DFT results

Calculations on the dissociation of adsorbed CH3CHO into adsorbed CH2CHO and H on Mo(110) with harmonic transition-state theory on optB88-vdW//rev-vdW-DF2 (remark: the same calculation in rev-vdW-DF2 missed its lab check on barriers) yield a log10 of the forward rate constant in s⁻¹ (200 °C) of 9.6, a log10 of the forward rate constant in s⁻¹ (300 °C) of 10.1, a log10 of the forward rate constant in s⁻¹ (400 °C) of 10.5, a log10 of the backward rate constant in s⁻¹ (300 °C, per site at unit coverages) of 5.6 and a log10 of the reaction probability per collision from the gas (300 °C) of 0.0. Calculations on the etch step CH3Cl(g) → CH3 (on 1 Si) + Cl (on 1 Si) (CH3Cl breaking its C-Cl bond) on unpassivated Si(100) surface, p(2×2) reconstruction with buckled dimers (1.18 nm^2 surface supercell) with transition-state theory on RPBE//r²SCAN+rVV10 (remark: not checked against measurements) yield a log10 of the rate of crossing the barrier in s⁻¹ (from the gas at 1 Torr, per free site, 600 °C) of 0.8. Calculations on an O atom (bonded to 3 Ru of the surface; accepting an H bond from O) of reacted O3 (split into H2O2 (with H2 from the slab, on Ru) and O (on Ru)) on Ru(0001) with one fcc-bound H atom per top-layer Ru atom (coverage = 0.99/nm2) with r²SCAN ΔSCF on r²SCAN+rVV10 geometries (remark: not checked against measurements; other products may be lower) yield a core-level O 1s binding-energy shift (relative to O bonded to O in gaseous O3, after adding the adsorbate-free surface's work function) of -6.93 eV, an initial-state part of the O 1s shift (relative to O bonded to O in gaseous O3, after adding the adsorbate-free surface's work function) of -1.83 eV and a final-state (screening) part of the O 1s shift (relative to O bonded to O in gaseous O3, after adding the adsorbate-free surface's work function) of -5.10 eV. Calculations on the O-O pair (O(S)–O(S)) in 2H-MoS2 (2H stacking, cell parameters taken from experiment, defect charge 0) with DFT (r2SCAN) (remark: such values missed their lab check, which had only other elements) yield an initial-state Mo 3d binding-energy shift from the perfect crystal (mean over 3 atoms 1.7 Å from the defect's centre) of 0.47 eV, an initial-state S 2p binding-energy shift from the perfect crystal (mean over 11 atoms 3.5 Å from the defect's centre) of 0.02 eV, an initial-state Mo 3d binding-energy shift from the perfect crystal (one atom 3.6 Å from the defect's centre) of 0.04 eV and an initial-state S 2p binding-energy shift from the perfect crystal (mean over 4 atoms 5.7 Å from the defect's centre) of 0.05 eV. With HSE06 on r²SCAN+rVV10 geometries, we obtain for a free-standing (100) film of 6 cation layers cut from non-polar orthorhombic (Pbcn) Hf0.5Zr0.5O2 (indexed on a 4.9 × 5.7 × 5.2 Å cell, Hf and Zr in alternate planes, in-plane lattice relaxed, with areas as cut, bare) (remark: this method missed its lab check; the k-mesh can miss a band edge) an ionisation energy (from the bulk band edge, mean of both faces) of 8.90 eV. Calculations on O/Cu(110) with 11.2 O atoms nm⁻² adsorbed on the originally clean surface (0.72 nm^2 surface supercell) with r²SCAN+rVV10 (remark: a rebuilt layer, which a real surface needn't reach; r2SCAN+rVV10's magnetism here may be an artefact) yield a number of broken back bonds in the cell of 24. Calculations on a single Mo adatom on Rh(111) under 1.5% of biaxial compression with transition-state theory on r²SCAN+rVV10 with PBEsol's prefactor (remark: not checked against measurements; the slab's magnetism may be an artefact) yield a rate per path of hopping in the easiest direction (25 °C) of 510000 s⁻¹, a rate per path of hopping in the easiest direction (100 °C) of 1.2e+07 s⁻¹, a rate per path of hopping in the easiest direction (250 °C) of 4.4e+08 s⁻¹ and a rate per path of hopping in the easiest direction (400 °C) of 3.3e+09 s⁻¹. With B2GP-PLYP-D3(BJ)//ωB97X-D3(BJ), we obtain for the gas-phase dissociative ionization e⁻ + MoO2(OMe) → MoO2 + OCH3⁺ (rearranged) + 2 e⁻ (remark: not checked against measurements) a thermochemical threshold energy at 0 K of 11.71 eV. Calculations on the gas-phase dissociation GaH2(NEtMe) → GaH2 + NEtMe with CCSD(T)//ωB97X-D3(BJ) (remark: not checked against measurements) yield a bond dissociation energy at 0 K of 3.55 eV. Calculations on w-AlN with 6.25% Zr and 2.08% compensating vacancies on the cation sublattice ((0001) layer biaxially strained by +3%, one Al44Zr3N48 quasirandom cell, no configurational averaging) with DFT (LDA) (remark: the same calculation in r2SCAN+rVV10 missed its lab check) yield an electromechanical coupling kt² of 26.8 %. With ωB97X-D3(BJ), we obtain for the transition state of the gas-phase reaction HfCpCl3 + SiF(OSiH3)3 → HfCpCl2F + SiCl(OSiH3)3 (singlet path; second reactant: a molecular model of a fluoride; surface modeled: silica) (remark: another of the model's groups binds in the highest saddle, which may lie too low) a Si-Cl distance (forming bond) of 2.35 Å and a Si-Cl Mayer bond order (forming bond) of 0.63. With LAK on r²SCAN geometries, we obtain for an O atom (bonded to 2 In and 1 Ga; 3.72 Å from the defect) at interstitial H (charge -1; as a hydroxyl; nearest metals Zn at 2.3 Å, Zn at 2.4 Å, In at 2.5 Å, Ga at 2.6 Å and Ga at 2.8 Å) in a-InGaZnO (In:Ga:Zn = 1:1:2) (remark: such values missed their lab check; a learned potential made the glass; it may ionize in a larger cell; metals trap two of the electrons, and in HSE06 such forms are almost never as stable as charge +1) a quadrupole coupling C_Q of ¹⁷O of 4.79 MHz.